{"compound": "MgCdO2", "space_group": "P4/mmm", "method": "LDA (VWN)", "remark": "doubtful: it includes the strain energy of another functional's geometry", "mixing enthalpy with respect to Fm-3m CdO and Fm-3m MgO [meV/atom]": 135.9}